ωB97X-D3(BJ) gives gaseous CaH2⁻ (doublet, anion of: calcium dihydride) a net atomic charge of calcium in the Hirshfeld scheme of -0.24 e, a Hirshfeld atomic charge of each H of -0.38 e, a net Hirshfeld spin population at the Ca site of 0.95 and a Hirshfeld spin on each H of 0.03.